DFT results

When HfNiAs2 in No. 129 is calculated with r2SCAN, the bulk modulus is 145 GPa. When Hf5NbSi4 in No. 83 is calculated with r2SCAN, the bulk modulus is 159 GPa. When YPt2In5 in Immm is calculated with r2SCAN, the bulk modulus is 95 GPa. We ran r2SCAN on Zr4CoZn3 in No. 123 and found that its bulk modulus is 118 GPa.